Calculated properties

crystal  symmetry  theory  formation energy from the elements [eV per atom]
Hg3TeS2  Imm2  r²SCAN+rVV10  -0.17